DFT results

[r²SCAN+rVV10 on rescaled rev-vdW-DF2 geometries] interstitial S in the subsurface of Si-terminated Mo3Si(110), 1.5 S atoms/nm², most stable site 2.15 to 4.3 Å deep (remark: the same calculation in rev-vdW-DF2 missed its lab check on pure metals; metastable, as a structure with a displaced host atom lies over 1 eV lower): E_abs (S reference: H2S(g) − H2(g), exothermic if < 0) = 4.67 eV, energy relative to the S adatom = 6.45 eV
[r²SCAN+rVV10 on rescaled rev-vdW-DF2 geometries] subsurface interstitial P under the Si-terminated C49-TiSi2(021) surface, axes a < c < b, 1.2 P atoms/nm², most stable site up to 2.37 Å deep (remark: the same calculation in rev-vdW-DF2 missed its lab check on pure metals; the real surface would probably be partly covered by its own adatoms; a host atom moved far off its site; metastable, as a structure with a displaced host atom lies over 1 eV lower): energy of absorption per P atom from PH3 gas with release of 3/2 H2 gas (negative if exothermic) = 2.72 eV, energy relative to the P adatom = 3.99 eV
[RPBE on rescaled rev-vdW-DF2 geometries] sulfur interstitial in the subsurface region of Nb(110), 1.6 S atoms/nm², most stable site up to 2.15 Å deep (remark: the same calculation in rev-vdW-DF2 missed its lab check on pure metals; a host atom moved far off its site): E_abs (S reference: H2S(g) − H2(g), exothermic if < 0) = -0.34 eV, energy relative to the S adatom = 2.56 eV
[BEEF-vdW on rescaled rev-vdW-DF2 geometries] interstitial F in the subsurface region of the Mo/Si-terminated tetragonal MoSi2(110) surface, 1.9 F atoms/nm², most stable site 2.15 to 4.3 Å deep (remark: the same calculation in rev-vdW-DF2 missed its lab check on pure metals; metastable, as a structure with a displaced host atom lies over 1 eV lower): energy of absorption per F atom from HF gas, releasing ½ H2 gas (negative for exothermic uptake) = 4.72 eV, energy relative to the F adatom = 5.74 eV
[rev-vdW-DF2] O in a subsurface interstice of ferromagnetic Ni(100), 1.8 O atoms/nm², most stable site 2.15 to 4.3 Å deep (remark: this method missed its lab check on pure metals): E_abs (O reference: H2O(g) − H2(g), exothermic if < 0) = 2.58 eV, energy relative to the O adatom = 3.01 eV
[r²SCAN+rVV10 on rescaled rev-vdW-DF2 geometries] interstitial O in the subsurface of Sc-terminated ScSi(010), axes c < a < b, 1.7 O atoms/nm², most stable site 2.15 to 4.3 Å deep (remark: the same calculation in rev-vdW-DF2 missed its lab check on pure metals; run without spin, though it may be magnetic): E_abs (O reference: H2O(g) − H2(g), exothermic if < 0) = -1.40 eV, energy relative to the O adatom = 0.08 eV
[RPBE on rescaled rev-vdW-DF2 geometries] atomic carbon occupying a subsurface interstice of nickel/silicon-terminated NiSi(010), axes b < a < c, 1.7 C atoms/nm², most stable site up to 2.15 Å deep (remark: the same calculation in rev-vdW-DF2 missed its lab check on pure metals; a host atom moved far off its site): carbon absorption energy from CH4 gas with release of 2 H2 to the gas phase (positive = endothermic) = 2.78 eV, energy relative to the C adatom = 0.70 eV
[rev-vdW-DF2] C in a subsurface interstitial site below the N-terminated (10-11) face of TaN in the ε phase, 1.2 C atoms/nm², most stable site up to 2.15 Å deep (remark: this method missed its lab check on pure metals; a host atom moved far off its site; metastable, as a structure with a displaced host atom lies lower): carbon absorption energy from CH4 gas with release of 2 H2 to the gas phase (positive = endothermic) = 2.44 eV, energy relative to the C adatom = 0.66 eV
[r²SCAN+rVV10 on rescaled rev-vdW-DF2 geometries] H absorbed interstitially just under the Al-terminated (001) surface of CuAl2 (θ phase), 1.4 H atoms/nm², most stable site up to 2.15 Å deep (remark: the same calculation in rev-vdW-DF2 missed its lab check on pure metals): absorption energy per H atom with respect to H2 gas (negative when exothermic) = 0.44 eV, energy relative to the H adatom = 0.49 eV
[r²SCAN+rVV10 on rescaled rev-vdW-DF2 geometries] interstitial Si in the subsurface of Al-terminated Al3Ti(110), 1.4 Si atoms/nm², most stable site 2.15 to 5 Å deep (remark: the same calculation in rev-vdW-DF2 missed its lab check on pure metals; metastable, as a structure with a displaced host atom lies over 1 eV lower): absorption energy (Si taken from solid Si, negative if exothermic) = 1.41 eV
[BEEF-vdW on rescaled rev-vdW-DF2 geometries] interstitial nitrogen beneath the stepped Rh(211) surface, 1.4 N atoms/nm², most stable site up to 2.15 Å deep (remark: the same calculation in rev-vdW-DF2 missed its lab check on pure metals): energy of absorption per N atom from NH3 gas with release of 3/2 H2 gas (negative if exothermic) = 1.55 eV, energy relative to the N adatom = 1.24 eV
[BEEF-vdW on rescaled rev-vdW-DF2 geometries] atomic nitrogen occupying a subsurface interstice of silicon/titanium-terminated TiSi(210), axes b < c < a, 1.0 N atoms/nm², most stable site up to 2.15 Å deep (remark: the same calculation in rev-vdW-DF2 missed its lab check on pure metals): energy of absorption per N atom from NH3 gas with release of 3/2 H2 gas (negative if exothermic) = 0.48 eV, energy relative to the N adatom = 0.71 eV
[RPBE on rescaled rev-vdW-DF2 geometries] carbon interstitial in the subsurface region of W(100), 1.2 C atoms/nm², most stable site up to 2.15 Å deep (remark: the same calculation in rev-vdW-DF2 missed its lab check on pure metals): carbon absorption energy from CH4 gas with release of 2 H2 to the gas phase (positive = endothermic) = 2.15 eV, energy relative to the C adatom = 2.07 eV
[RPBE on rescaled rev-vdW-DF2 geometries] phosphorus interstitial in the subsurface region of Cu(100), 1.7 P atoms/nm², most stable site 2.15 to 4.3 Å deep (remark: the same calculation in rev-vdW-DF2 missed its lab check on pure metals): energy of absorption per P atom from PH3 gas with release of 3/2 H2 gas (negative if exothermic) = 2.04 eV, energy relative to the P adatom = 2.75 eV
[rev-vdW-DF2] interstitial H in the subsurface of Al-terminated Al3Ta(110), 1.4 H atoms/nm², most stable site 2.15 to 5 Å deep (remark: this method missed its lab check on pure metals): absorption energy per H atom with respect to H2 gas (negative when exothermic) = 0.47 eV, energy relative to the H adatom = 0.43 eV